## Ag1 Sb3 Zr5 [P63/mcm, no. 193]
r2SCAN results
principal component of the electric field gradient at the silver site: -1.92 ×10²¹ V/m²
Ag-site field-gradient asymmetry parameter: 0.00
principal component of the electric field gradient at the antimony site: 3.12 ×10²¹ V/m²
Sb-site field-gradient asymmetry parameter: 0.27
Sb quadrupolar coupling magnitude: 41.0 MHz
Sb NQR frequency ν_NQR (highest line): 12.1 MHz

## C1 F11 N1 S3 Sb2 [P-1, no. 2]
r2SCAN+rVV10 results
principal component of the electric field gradient at the carbon site: -1.63 ×10²¹ V/m²
C-site field-gradient asymmetry parameter: 0.22
principal component of the electric field gradient at the nitrogen site: -7.19 ×10²¹ V/m²
N-site field-gradient asymmetry parameter: 0.23
N quadrupolar coupling magnitude: 3.56 MHz
N NQR frequency ν_NQR (highest line): 2.87 MHz

## Cu2 Ni1 Sc8 [C2/m, no. 12]
r2SCAN results
principal component of the electric field gradient at the nickel site: 1.86 ×10²¹ V/m²
Ni-site field-gradient asymmetry parameter: 0.96
Ni quadrupolar coupling magnitude: 7.28 MHz
Ni NQR frequency ν_NQR (highest line): 4.16 MHz
principal component of the electric field gradient at the copper site: -4.07 ×10²¹ V/m²
Cu-site field-gradient asymmetry parameter: 0.50

## Ba1 Pd1 Pt1 Zn1 [R3m, no. 160]
r2SCAN results
principal component of the electric field gradient at the barium site: -15.1 ×10²¹ V/m²
Ba-site field-gradient asymmetry parameter: 0.00
Ba quadrupolar coupling magnitude: 86.4 MHz
Ba NQR frequency ν_NQR (highest line): 43.2 MHz
principal component of the electric field gradient at the palladium site: 10.2 ×10²¹ V/m²
Pd-site field-gradient asymmetry parameter: 0.00

## LaY3Co2 [C2/m]
r2SCAN results
principal component of the electric field gradient at the lanthanum site: 12.8 ×10²¹ V/m²
La-site field-gradient asymmetry parameter: 0.79
La quadrupolar coupling magnitude: 64.0 MHz
La NQR frequency ν_NQR (highest line): 12.8 MHz

## Au3 In6 Sr1 [P21/m, no. 11]
r2SCAN results
principal component of the electric field gradient at the strontium site: 4.64 ×10²¹ V/m²
Sr-site field-gradient asymmetry parameter: 0.41
Sr quadrupolar coupling magnitude: 34.2 MHz
Sr NQR frequency ν_NQR (highest line): 5.63 MHz

## RbKBr2 [R-3m]
r2SCAN+rVV10 results
principal component of the electric field gradient at the rubidium site: -0.90 ×10²¹ V/m²
Rb-site field-gradient asymmetry parameter: 0.00
Rb quadrupolar coupling magnitude: 2.92 MHz
Rb NQR frequency ν_NQR (highest line): 1.46 MHz
principal component of the electric field gradient at the potassium site: 0.30 ×10²¹ V/m²
K-site field-gradient asymmetry parameter: 0.00

## Co2 Mg1 Zr1 [P4/mmm, no. 123]
r2SCAN results
principal component of the electric field gradient at the magnesium site: -0.24 ×10²¹ V/m²
Mg-site field-gradient asymmetry parameter: 0.00
Mg quadrupolar coupling magnitude: 1.18 MHz
Mg NQR frequency ν_NQR (highest line): 0.353 MHz
principal component of the electric field gradient at the zirconium site: 4.80 ×10²¹ V/m²
Zr-site field-gradient asymmetry parameter: 0.00

## Ac3 K4 O8 Pu1 [R-3m, no. 166]
r2SCAN+U results
principal component of the electric field gradient at the actinium site: 46.0 ×10²¹ V/m²
Ac-site field-gradient asymmetry parameter: 0.28

## Cs1 Po4 Rb2 Ta1 [I-42m, no. 121]
r2SCAN+rVV10 results
principal component of the electric field gradient at the cesium site: -8.62 ×10²¹ V/m²
Cs-site field-gradient asymmetry parameter: 0.00
Cs quadrupolar coupling magnitude: 0.715 MHz
Cs NQR frequency ν_NQR (highest line): 0.153 MHz
principal component of the electric field gradient at the rubidium site: -4.93 ×10²¹ V/m²
Rb-site field-gradient asymmetry parameter: 0.21

## Ga4 Ir1 Rh2 Sr1 [R-3m, no. 166]
r2SCAN results
principal component of the electric field gradient at the strontium site: -0.56 ×10²¹ V/m²
Sr-site field-gradient asymmetry parameter: 0.00
Sr quadrupolar coupling magnitude: 4.11 MHz
Sr NQR frequency ν_NQR (highest line): 0.685 MHz
principal component of the electric field gradient at the rhodium site: -1.22 ×10²¹ V/m²
Rh-site field-gradient asymmetry parameter: 0.00

## I6 U1 V1 [C2/m, no. 12]
r2SCAN+U+rVV10 results
principal component of the electric field gradient at the vanadium site: -0.56 ×10²¹ V/m²
V-site field-gradient asymmetry parameter: 0.04
V quadrupolar coupling magnitude: 0.709 MHz
V NQR frequency ν_NQR (highest line): 0.152 MHz

## In1 La4 O1 Sn1 [Cmcm, no. 63]
r2SCAN results
principal component of the electric field gradient at the oxygen site: 3.36 ×10²¹ V/m²
O-site field-gradient asymmetry parameter: 0.02
O quadrupolar coupling magnitude: 2.08 MHz
O NQR frequency ν_NQR (highest line): 0.623 MHz

## Au4 Ba1 Ge3 [P4/mmm, no. 123]
r2SCAN results
principal component of the electric field gradient at the barium site: -2.88 ×10²¹ V/m²
Ba-site field-gradient asymmetry parameter: 0.00
Ba quadrupolar coupling magnitude: 16.4 MHz
Ba NQR frequency ν_NQR (highest line): 8.22 MHz

## C6H7BrO3 [P212121, no. 19]
r2SCAN+rVV10 results
principal component of the electric field gradient at the bromine site: 73.3 ×10²¹ V/m²
Br-site field-gradient asymmetry parameter: 0.12
Br quadrupolar coupling magnitude: 547 MHz
Br NQR frequency ν_NQR (highest line): 274 MHz

## In3 Ni12 Ta1 [P4/mmm, no. 123]
r2SCAN results
principal component of the electric field gradient at the tantalum site: 2.85 ×10²¹ V/m²
Ta-site field-gradient asymmetry parameter: 0.00
Ta quadrupolar coupling magnitude: 219 MHz
Ta NQR frequency ν_NQR (highest line): 46.9 MHz

## Ag1 Cl8 H2 Np1 [P-1, no. 2]
r2SCAN+rVV10 results
principal component of the electric field gradient at the silver site: -2.44 ×10²¹ V/m²
Ag-site field-gradient asymmetry parameter: 0.45
principal component of the electric field gradient at the hydrogen site: 2.31 ×10²¹ V/m²
H-site field-gradient asymmetry parameter: 0.03
H quadrupolar coupling magnitude: 0.160 MHz
H NQR frequency ν_NQR (highest line): 0.121 MHz

## Cl6 Rb2 Ru1 Tl1 [I4/m, no. 87]
r2SCAN+rVV10 results
principal component of the electric field gradient at the ruthenium site: -20.7 ×10²¹ V/m²
Ru-site field-gradient asymmetry parameter: 0.00
Ru quadrupolar coupling magnitude: 230 MHz
Ru NQR frequency ν_NQR (highest line): 69.1 MHz

## Y3Mg3IrPdCu [P-6]
r2SCAN results
principal component of the electric field gradient at the palladium site: 5.93 ×10²¹ V/m²
Pd-site field-gradient asymmetry parameter: 0.00
Pd quadrupolar coupling magnitude: 94.6 MHz
Pd NQR frequency ν_NQR (highest line): 28.4 MHz
principal component of the electric field gradient at the copper site: 0.97 ×10²¹ V/m²
Cu-site field-gradient asymmetry parameter: 0.00

## C17H16N4S [P-1, no. 2]
r2SCAN+rVV10 results
principal component of the electric field gradient at the sulfur site: 21.3 ×10²¹ V/m²
S-site field-gradient asymmetry parameter: 0.07
S quadrupolar coupling magnitude: 35.7 MHz
S NQR frequency ν_NQR (highest line): 17.9 MHz

## Ge2 Ni1 Y2 [C2/m, no. 12]
r2SCAN results
principal component of the electric field gradient at the nickel site: -2.42 ×10²¹ V/m²
Ni-site field-gradient asymmetry parameter: 0.76
Ni quadrupolar coupling magnitude: 9.48 MHz
Ni NQR frequency ν_NQR (highest line): 5.18 MHz

## B1 S2 Tl1 [R-3c, no. 167]
r2SCAN+rVV10 results
principal component of the electric field gradient at the thallium site: 4.11 ×10²¹ V/m²
Tl-site field-gradient asymmetry parameter: 0.01
principal component of the electric field gradient at the boron site: 2.33 ×10²¹ V/m²
B-site field-gradient asymmetry parameter: 0.34
B quadrupolar coupling magnitude: 2.29 MHz
B NQR frequency ν_NQR (highest line): 1.17 MHz

## Hf1 In1 Rh1 [Cmcm, no. 63]
r2SCAN results
principal component of the electric field gradient at the hafnium site: -5.52 ×10²¹ V/m²
Hf-site field-gradient asymmetry parameter: 0.42
Hf quadrupolar coupling magnitude: 450 MHz
Hf NQR frequency ν_NQR (highest line): 94.6 MHz
principal component of the electric field gradient at the rhodium site: -3.18 ×10²¹ V/m²
Rh-site field-gradient asymmetry parameter: 0.38

## BaBe2SnCl8 [R-3]
r2SCAN+rVV10 results
principal component of the electric field gradient at the barium site: -4.04 ×10²¹ V/m²
Ba-site field-gradient asymmetry parameter: 0.00
Ba quadrupolar coupling magnitude: 23.0 MHz
Ba NQR frequency ν_NQR (highest line): 11.5 MHz
principal component of the electric field gradient at the beryllium site: -0.079 ×10²¹ V/m²
Be-site field-gradient asymmetry parameter: 0.00

## Ba1 Cu5 Ga7 [Imm2, no. 44]
r2SCAN results
principal component of the electric field gradient at the barium site: 3.86 ×10²¹ V/m²
Ba-site field-gradient asymmetry parameter: 0.47
Ba quadrupolar coupling magnitude: 22.0 MHz
Ba NQR frequency ν_NQR (highest line): 11.4 MHz

## Na3Cr2MoO6 [C2/m]
r2SCAN+U results
principal component of the electric field gradient at the chromium site: 0.45 ×10²¹ V/m²
Cr-site field-gradient asymmetry parameter: 0.21
Cr quadrupolar coupling magnitude: 1.62 MHz
Cr NQR frequency ν_NQR (highest line): 0.815 MHz
principal component of the electric field gradient at the molybdenum site: 2.66 ×10²¹ V/m²
Mo-site field-gradient asymmetry parameter: 0.11

## Sr2MgPt2Sn3 [Cm]
r2SCAN results
principal component of the electric field gradient at the magnesium site: 2.33 ×10²¹ V/m²
Mg-site field-gradient asymmetry parameter: 0.24
Mg quadrupolar coupling magnitude: 11.2 MHz
Mg NQR frequency ν_NQR (highest line): 3.32 MHz

## Ba3NdRu2O9 [P63/mmc]
r2SCAN results
principal component of the electric field gradient at the ruthenium site: -9.94 ×10²¹ V/m²
Ru-site field-gradient asymmetry parameter: 0.08
Ru quadrupolar coupling magnitude: 111 MHz
Ru NQR frequency ν_NQR (highest line): 33.1 MHz

## Cu1 Mg2 Sn1 [P21/m, no. 11]
r2SCAN results
principal component of the electric field gradient at the copper site: 1.93 ×10²¹ V/m²
Cu-site field-gradient asymmetry parameter: 0.11
Cu quadrupolar coupling magnitude: 10.3 MHz
Cu NQR frequency ν_NQR (highest line): 5.15 MHz
principal component of the electric field gradient at the tin site: 11.5 ×10²¹ V/m²
Sn-site field-gradient asymmetry parameter: 0.51

## Cu1 Se2 Zn1 [P3m1, no. 156]
r2SCAN results
principal component of the electric field gradient at the copper site: -3.65 ×10²¹ V/m²
Cu-site field-gradient asymmetry parameter: 0.00
Cu quadrupolar coupling magnitude: 19.4 MHz
Cu NQR frequency ν_NQR (highest line): 9.70 MHz
principal component of the electric field gradient at the zinc site: 0.20 ×10²¹ V/m²
Zn-site field-gradient asymmetry parameter: 0.00

## Ag3 Ba2 Bi4 Ca1 [P-4m2, no. 115]
r2SCAN+rVV10 results
principal component of the electric field gradient at the barium site: 3.04 ×10²¹ V/m²
Ba-site field-gradient asymmetry parameter: 0.45
Ba quadrupolar coupling magnitude: 17.4 MHz
Ba NQR frequency ν_NQR (highest line): 8.97 MHz
principal component of the electric field gradient at the calcium site: -0.60 ×10²¹ V/m²
Ca-site field-gradient asymmetry parameter: 0.00

## Ca7 Mn5 O24 Sr1 Ti3 [Cm, no. 8]
r2SCAN+U results
principal component of the electric field gradient at the strontium site: -4.20 ×10²¹ V/m²
Sr-site field-gradient asymmetry parameter: 0.92
Sr quadrupolar coupling magnitude: 31.0 MHz
Sr NQR frequency ν_NQR (highest line): 4.80 MHz